{"compound": "monoclinic KRbTiF4Cl2", "space_group": "Cm, No. 8", "method": "DFT-r2SCAN", "remark": "doubtful", "hole effective mass (harmonic mean over directions) [mₑ]": 5.140}